DFT results

- ordered Mg$_{0.5}$Zn$_{0.5}$O in P3m1, neutral Mg$_{Zn}$, 36-site supercell, all Δμ = 0 relative to the elemental phases: revPBE+D3(BJ) (remark: doubtful: it includes the strain energy of another functional's geometry) formation energy E$_f$ -2.62 eV
- S4 Se2 Sn2 Ti1 in P3m1, neutral Ti$_{i}$, 36-site supercell, all Δμ = 0 relative to the elemental phases: LDA (remark: doubtful: it includes the strain energy of another functional's geometry) formation energy E$_f$ -2.31 eV
- ordered W$_{0.5}$Mo$_{0.5}$N in P6$_3$/mmc, neutral V$_{W}$, 32-site supercell, all Δμ = 0 relative to the elemental phases: GGA-PBEsol formation energy E$_f$ -0.60 eV
- Co1 Ge2 Si2 Ti1 in R3m, neutral V$_{Si}$ (10-fold site), 24-site supercell, all Δμ = 0 relative to the elemental phases: GGA-PBE formation energy E$_f$ 1.74 eV